r²SCAN+rVV10 gives K6HgBr8 [R-3] a mean Bader charge on potassium atoms of 0.84 e, a mean Bader charge on mercury atoms of 0.77 e and a mean Bader charge on bromine atoms of -0.73 e. r²SCAN predicts that rhombohedral Ru4Sc3Ti [R-3m] has an elastic modulus c11 of 257 GPa, an elastic modulus c12 of 117 GPa, an elastic modulus c13 of 133 GPa, an elastic modulus c33 of 239 GPa, an elastic modulus c44 of 87.0 GPa and an elastic modulus c14 of 23.1 GPa.